{"formula": "hydroxylated monoclinic ZrO2(-111), with 4.5 bridging OH per nm², after replacing 4.5 OH per nm² by Cl", "case": "1.33 nm² cell", "xc": "r2SCAN+rVV10", "remark": "from a provisional projection", "⟨ICOHP⟩ of intact Zr–O back bonds, before modification, surface Zr sites taking up 1 added Cl [eV]": -3.95, "post-modification mean ICOHP of surviving back bonds to O at surface Zr bonded to 1 added Cl [eV]": -4.01}
{"formula": "aqueous-phase scission of the germanium–silicon bond in GeH(OH)2-SiH3 (a molecular model for SiGe) by the F⁻ ion", "case": "3 further explicit waters, etchant at 1 mol/L, an alternative to the lowest path found, direct path with no adduct", "xc": "r2SCAN-D4/SMD//B3LYP-D4", "remark": "this method missed its lab check; ωB97M-V's barriers for Ge and SiGe are far above those from measured etch rates", "effective activation Gibbs energy at 25 °C (maximum rise above the lowest preceding minimum, reactants included) [kJ mol⁻¹]": 126.8}
{"formula": "Si dangling bond backed by two C and one N near the nitrided SiO2/4H-SiC(11-20) interface", "case": "0.6 Å into the 4H-SiC from interface 1, total charge 0, reaction: Si-H + NH3 → Si-NH2 + H2", "xc": "r²SCAN", "remark": "one path at one site in one model; not checked against measurements", "forward activation energy [eV]": 3.59, "reverse activation energy [eV]": 4.29, "energy difference between final and initial states, E_f − Ei [eV]": -0.71}
{"formula": "hydroxylated α-Al2O3(0001) surface with 15.3 bridging OH groups per nm²", "case": "C atom (in C2H5Zn; bonded to 3 H and C) of the adsorbed product of the step O-H* + ZnEt2 → O-ZnEt* + C2H6, coverage 0.73 per nm²", "xc": "PBEsol ΔSCF on r2SCAN+rVV10 geometries", "remark": "not checked against measurements; the product may have lower forms", "core-level C 1s binding-energy shift (relative to C bonded to 3 H and C in gaseous ZnEt2) [eV]": -1.42}
{"formula": "In(acac)3 adsorbed on fluorinated bixbyite In2O3(111), with 10.1 F per nm²", "case": "coverage 0.56 per nm², intact", "xc": "ωB97M-V//r2SCAN+rVV10", "remark": "not checked against measurements; partly dissociated, with a bond stretched by over 18%; one of several forms of this termination", "electronic adsorption energy ΔE_ads, exothermic negative [eV]": -2.62}
{"formula": "a Si dangling bond (backed by three Si) near the interface of Al2O3/SiO2 on Si(001)", "case": "0.7 Å into the Si from interface 4, the lower (001) face of Si against SiO2", "xc": "HISS", "remark": "one site in one model; the same calculation in HSE06 failed its lab check", "effective U for charge state 0 [eV]": 1.15}
{"formula": "otherwise H-covered Si(001)-2×1, with one Sb atom in the nearest like top site that isn't bonded to the site", "case": "reaction Cl* + H* → HCl(g) (recombinative desorption) at neighbouring atoms of two dimers in one row (Si-Cl and Si-H), no H on Sb, 2.36 nm² cell", "xc": "transition-state theory on HSE06-D3(BJ)//r2SCAN+rVV10", "remark": "r2SCAN+rVV10 missed its lab check on barriers; the products lie above the transition state", "base-10 logarithm of the barrier-crossing rate constant in s⁻¹ at 400 °C": -7.9, "base-10 logarithm of the barrier-crossing rate constant in s⁻¹ at 600 °C": -2.9, "base-10 logarithm of the barrier-crossing rate constant in s⁻¹ at 800 °C": 0.3, "base-10 logarithm of the barrier-crossing rate constant in s⁻¹ at 1000 °C": 2.5}
{"formula": "a stack of MoSe2, WSe2 and WSe2 (bottom to top) in AbA BaB AbA stacking", "case": "sites lettered from the bottom, anions in capitals, strained to a common lattice", "xc": "rev-vdW-DF2 with spin-orbit coupling", "remark": "not checked against measurements", "VBM energy at K with the top-side vacuum level set to zero [eV]": -5.091, "layer-projected weight of the valence band maximum (VBM) on layer 1 from the bottom [%]": 0.00, "layer-projected weight of the valence band maximum (VBM) on layer 2 from the bottom [%]": 2, "layer-projected weight of the valence band maximum (VBM) on layer 3 from the bottom [%]": 98, "vacuum-aligned CBM at fractional position 0.53 along Γ→K (top-side vacuum reference) [eV]": -4.129, "projected weight of the lowest-energy conduction band state on layer 1 from the bottom [%]": 48}
{"formula": "gas-phase dissociative electron attachment e⁻ + GeHEt3 → GeEt3⁻ + H", "xc": "ωB97M-V//ωB97X-D3(BJ)", "remark": "not checked against measurements", "reaction threshold energy from thermochemistry at 0 K [eV]": 2.29}
{"formula": "amorphous SiO2 surface with an OH density of 4.1 nm⁻²", "case": "reaction [C2H3O2]* + MoO2Br2 → Br* + [C2H3O2]MoO2Br at a full inhibitor layer of acetic acid (bound by AcOH + OH* → C2H3O2* + H2O; 3.4 per nm²), 1.45 nm² cell", "xc": "HSE06-D3(BJ)//r2SCAN+rVV10", "remark": "not checked against measurements; one patch of a glass that a learned potential made; the by-product is still bonded; the slab has a lower form", "E_rxn (isolated reactants to intermediate, byproduct retained) [eV]": 0.48}
{"formula": "non-crystalline Ga-Zn oxide of metal composition Ga:Zn = 1:2", "case": "O atom (bonded to 1 Ga and 3 Zn at 1.85 to 2.06 Å), defect-free, quenched sample 2", "xc": "LAK on r2SCAN geometries", "remark": "such values missed their lab check; a learned potential made the glass", "¹⁷O quadrupole coupling C_Q (eQV_zz/h) [MHz]": -3.65}
{"formula": "gaseous Pt", "case": "name: platinum atom", "xc": "ωB97M-V//ωB97X-D3(BJ)", "remark": "not checked against measurements; a ground state's spin is unsure", "adiabatic IP [eV]": 8.66}